* amorphous In-Ga-O with In:Ga = 2:1, In atom (bonded to 5 O; 3.01 Å from the defect) at interstitial H (charge +1; as a hydroxyl; nearest metals In at 2.5 Å, In at 2.6 Å, In at 2.8 Å, Ga at 2.9 Å and In at 3.0 Å): DFT-r2SCAN (remark: such values missed their lab check, which had only other elements; a learned potential made the glass; includes a lasting rearrangement of the glass) C_Q (e²qQ/h) of ¹¹⁵In -144 MHz, electric-field-gradient (EFG) asymmetry η 0.86